Computed values

Compound; Symmetry; Theory; Superconducting critical temperature Tc (anisotropic Migdal–Eliashberg) [K]; experimental value
Mg₃Pt₂Be₃; R3̄m, rhombohedral; anisotropic Eliashberg theory in PBEsol; 5.2; -
BaAl2Ge2; I4/mmm; anisotropic Eliashberg theory in PBEsol; 0.0; -
BaCd; Pm3̄m, cubic; anisotropic Eliashberg theory in PBEsol; 0.2; -
LaTh2Sb3; P-3m1; anisotropic Eliashberg theory in PBEsol; 0.0; -
SrTl₃; P6₃/mmc, hexagonal; anisotropic Eliashberg theory in PBEsol; 2.8; -
LuRu; Pm3̄m, cubic; anisotropic Eliashberg theory in PBEsol; 0.4; -
Ta₂Nb; Cmme, orthorhombic; anisotropic Eliashberg theory in PBEsol; 10.0; -
RhPt₄SnP; P4/mmm, tetragonal; anisotropic Eliashberg theory in PBEsol; 0.0; -
Cu4CdIn; F-43m; anisotropic Eliashberg theory in PBEsol; 0.2; -
CaGaSi; P6̄m2, hexagonal; anisotropic Eliashberg theory in PBEsol; 7.3; -
PdBi; P6₃/mmc, hexagonal; anisotropic Eliashberg theory in PBEsol; 0.5; PdBi (α (monoclinic), P21): superconducting temperature 3.8 K (single crystal, resistivity)
PdHgCd₂; I4/mmm, tetragonal; anisotropic Eliashberg theory in PBEsol; 0.0; -
Ti₂TcPd; Fm3̄m, cubic; anisotropic Eliashberg theory in PBEsol; 0.5; -
LaYTe; I4/mmm; anisotropic Eliashberg theory in PBEsol; 7.3; -
NaAgIn₄Bi; P4/mmm, tetragonal; anisotropic Eliashberg theory in PBEsol; 3.3; -